Simulation summary

According to r2SCAN+rVV10, Tl$_{4}$Sn$_{5}$S$_{12}$ (#2) has an E$_{f}$ of -0.51 eV/atom. At the r2SCAN+rVV10 level, Sr3Pt2Sb2IF (R3m) shows an incompressibility of 54 GPa. At the r2SCAN meta-GGA level, CaCr$_{6}$Te$_{13}$O$_{36}$ (#143) shows a maximum local magnetic moment of 2.39 μB, a saturation magnetization of 0.00 T and an energy of the lowest non-ferromagnetic order relative to the ferromagnetic state of -16 meV per magnetic atom. According to the study of a defect in DD-RSH-CAM (with r2SCAN's lattice and size correction), v$_{O}$ in Li$_{4}$Mg$_{24}$Zn$_{8}$Hf$_{3}$O$_{40}$ (#1) has a deepest defect level from the nearest band edge (DD-RSH-CAM) of 0.90 eV. At the r2SCAN+rVV10 level, HfSe$_{2}$S(201) (#11) (remark: perhaps lowered by a distortion) shows an E$_{surf}$ of 0.37 J m-2. According to derived from HSE06, and from the study of doping limits (r2SCAN, against HSE06's band edges), Li2 Mg1 Se1 Si1 Te3 (Pc) has an energy difference between the n-type and p-type doping limits of 0.75 eV. According to the study of a defect (r2SCAN+rVV10, along one configuration coordinate), P$_{Cr}$ in zinc chromate (#82) has a Huang-Rhys factor of the defect of 12.5. At the derived from HSE06, and from the study of doping limits (r2SCAN+rVV10, against HSE06's band edges) level, CaY$_{3}$MgInSe$_{8}$ (#31) shows an energy difference between the n-type and p-type doping limits of 0.63 eV. According to r2SCAN+rVV10, In$_{2}$SnTe (#122) has a calculated band-gap energy of 0.12 eV. At the RPBE level, gamma′-tetranickel nitride(100) shows an energy of hydrogen adsorption with the revised Perdew–Burke–Ernzerhof (RPBE) functional of -0.50 eV. According to r2SCAN meta-GGA, U$_{2}$ZrN$_{3}$ (#164) has a shear modulus G of 121 GPa and a Young's modulus E of 305 GPa. According to r2SCAN+rVV10, KY$_{14}$Zr$_{7}$Ni$_{14}$Si$_{14}$Cl$_{14}$ (#147) has a ρ of 4.36 g cm⁻³, an energy above the convex hull of competing phases of -6 meV per atom, a cohesive energy of the solid of 5.45 eV/atom and a D(E$_{F}$) of 0.37 per eV per atom. At the HSE06 hybrid DFT level, BeCN$_{2}$ (#57) shows a calculated E$_{g}$^dir of 2.63 eV. At the r2SCAN+rVV10 level, LiAgF$_{4}$ (#36) shows a volume of 12.1 Å³/atom. At the r2SCAN meta-GGA level, Zr3Ti3BSb2 (P-62m) shows a weighted surface energy of the Wulff shape of 1.76 J m-2, a proportion of the equilibrium particle surface occupied by the dominant facet type of 44 %, a Wulff shape flatness of 1, an elongation ratio of the Wulff shape of 1.05, an ECS sphericity of 0.96 and a formation energy of a 5 nm nanoparticle of -0.454 eV/atom. According to r2SCAN+rVV10, Ag$_{11}$MnGeAs$_{3}$Se$_{16}$ (#8) has an E$_{f}$ of -0.15 eV/atom. At the G0W0 with spin-orbit coupling level, zinc gallate spinel shows a calculated band-gap energy of 4.98 eV. At the r2SCAN+U level, v$_{O}$[0] in MgCoHfO$_{4}$ (#91) shows a net moment change per monovacancy (ΔM$_{vac}$) of 0.00 μB. At the r2SCAN+rVV10 level, La$_{2}$HfTe$_{4}$Se (#62) shows a volume of 29.1 Å³/atom. At the PBEsol, at the excited state's structure level, tristrontium silicate (#130) (site: Sr1) shows an energy gap from the Ce³⁺ 5d level up to the bottom of the conduction band of 0.95 eV. At the r2SCAN meta-GGA level, Na$_{3}$Mg$_{4}$Au$_{3}$Sb$_{2}$O$_{12}$ (#12) shows an incompressibility of 116 GPa. According to r2SCAN meta-GGA, Ba$_{5}$Nb$_{6}$O$_{18}$ (#123) has an incompressibility of 188 GPa. According to HSE06 hybrid DFT, NaLiCaBr$_{4}$ (#62) has a calculated E$_{g}$^dir of 5.81 eV. According to HSE06 hybrid DFT, Ba$_{4}$SnTe$_{5}$ (#79) has a volume of 41.9 Å³/atom.